Calculated properties

When Nb substituting for Pd in PdSe2 in Pa-3 (1 in 8) is calculated with r2SCAN+SOC, the electronic density of states near the Fermi level (within about 0.4 eV) is 0.598 states/eV per atom. We ran GGA-PBEsol on a (10-10)-oriented RuCoNi2 surface in #166 (4.4 Å film) and found that its workfunction is 4.8 eV. We ran PBEsol+D3 on In5Ga3Se6S2 in #156 (remark: doubtful: it includes the strain energy of another functional's geometry) and found that its formation enthalpy is -0.6 eV atom⁻¹. When Ni5SiSe2 in #139 is calculated with r2SCAN+rVV10, the mass density is 7.147 g cm⁻³, the average nearest-neighbor distance ⟨d_NN⟩ is 2.348 Å and the mean Si–neighbor distance (12 nearest neighbors) is 2.456 Å. When neutral Y_Ag in YAgAl in #187 (36-atom cell, from the pure elements) is calculated with AM05 (remark: doubtful: it includes the strain energy of another functional's geometry), the defect formation enthalpy ΔH_f is 1.3 eV. When a (11-20)-oriented Ba2Pd6CuP surface in #166 (13.6 Å film) is calculated with GGA-PBEsol, the electronic density of states near the Fermi level (within about 0.2 eV) is 0.439 states/eV per atom. When neutral S_Te (site 2 of 3) in W2Mo2S5Te3 in #156 (48-atom cell, from the pure elements) is calculated with HSE (remark: doubtful: it includes the strain energy of another functional's geometry), the defect formation enthalpy ΔH_f is -1.3 eV. When a (10-10)-oriented Y4AuCu2Zn surface in #166 (5.7 Å film) is calculated with r2SCAN+SOC, the electronic density of states near the Fermi level (within about 0.2 eV) is 0.786 states/eV per atom. We ran HSE on a (1 0 0)-oriented Ba2Cu2O3 surface in #12 (19.4 Å film) and found that its average nearest-neighbor distance ⟨d_NN⟩ is 1.987 Å, its film thickness (nucleus to nucleus) is 16.94 Å and its shortest interatomic distance is 1.768 Å. When Cs4K3RbCd8Sb4As4 in #1 is calculated with r²SCAN, the formation enthalpy is -0.5 eV atom⁻¹. We ran PBEsol+D3 on Mg2Cd4SeTe5 in P3m1 and found that its calculated widest band gap in the vicinity of the Fermi level is 0.664 eV and its calculated energy of the lowest unoccupied state relative to the highest occupied state is 0.664 eV. When Zn_Ga (site 3 of 4) in CdGa5Al5O16 in #8 (1 in 5) is calculated with r2SCAN+D3(BJ), the total magnetic moment per cell is 1 μB and the largest atomic spin magnetic moment is 0.214 μB. When a slab cut parallel to the (0001) plane of Ga2PAs (about 13 Å thick, with In for the outermost Ga) is calculated with HSE, the calculated electronic band gap is 0.0 eV. When a (1 0 0)-oriented Al5P3Sb2 surface in #44 (6.1 Å film) is calculated with r2SCAN+rVV10, the ionisation energy is 5.4 eV. When a sheet of PbAt2 in R-3m (2 layers) is calculated with LAK, the average electron effective mass is 0.18 m₀. When HfZrSi2 in Pmc21 is calculated with MS-PBEl (remark: doubtful: it includes the strain energy of another functional's geometry), the energy relative to the composition-weighted average of HfSi and ZrSi in their Pnma forms is 1.998 meV per atom. When a (1 1 0)-oriented LiSb3O4Cl2 surface in #38 (7.5 Å film) is calculated with HSE, the E_surf is 0.2 J/m2. When NbIr in #123 is calculated with HSE, the electronic density of states near the Fermi level (within about 0.4 eV) is 0.681 states/eV per atom. We ran r²SCAN on a (1 0 0)-oriented WAlO4 surface in #65 (15.9 Å film) and found that its calculated electronic band gap is 0.0 eV. When a slab cut parallel to the (10-10) plane of LiLaAg2P2 (about 15 Å thick (on the ordered crystal's own axes), with In for the outermost Ag) is calculated with GGA-PBEsol, the workfunction is 4.6 eV. We ran HSE on a (11-20)-oriented SrZn3 surface in #166 (6.5 Å film) and found that its workfunction is 3.5 eV. When a (1 1 0)-oriented TiNbV surface in #129 (4.5 Å film) is calculated with HSE12s, the calculated electronic band gap is 0.0 eV. We ran DFT-LDA on Al substituting for Cd (site 2 of 3) in Cd3ZnSe2Te2 in Pm (1 in 12) and found that its calculated energy of the lowest unoccupied state relative to the highest occupied state is 0.000 eV. We ran DFT-LDA on the (100) surface of HfMn2P2 in I4/mmm (5.7 Å film) (remark: doubtful) and found that its workfunction is 4.7 eV.